Computed values

BaCu₂ (#191), (101̄2) face
functional: r2SCAN+rVV10
surface energy σ: 0.9 J m-2

Mg2ZnN2 (Ibca)
functional: r2SCAN
formation enthalpy: -0.7 eV per atom

ScHf₄N₄ (#87), (310) face
functional: r2SCAN
vacuum work function: 2.8 eV

Pd₅CuBe₃ (#107)
functional: r2SCAN
formation enthalpy: -0.5 eV per atom

inverse perovskite Ti₃InN
functional: r2SCAN
maximum atomic magnetic moment μ_max: 0.38 μB
magnetization: 0.00 T
magnitude of the spin polarisation of the Fermi-level density of states: 0.00 %
ferromagnetic stabilization energy relative to the lowest competing magnetic order: -14 meV per magnetic atom

Li₂Ge₂S₅ (#44)
functional: r2SCAN+rVV10
formation enthalpy: -0.8 eV per atom

Ti₂TaRe (#225)
functional: PBEsol
formation enthalpy: -0.1 eV per atom

KTi₂SbO₆ (#25)
functional: r2SCAN
net magnetization: 0.0 μB/atom